First-principles data

Calculations on a (10-10)-oriented surface of LiTa2S6 (space group P-31m, no. 162) with r²SCAN+D4 yield a surface energy of 0.20 J/m². Calculations on Vac(N) (q = 0) in ScNiBN (space group P4/nmm, no. 129) with r²SCAN yield a vacancy-induced Δμ_tot of 0.00 μ_B.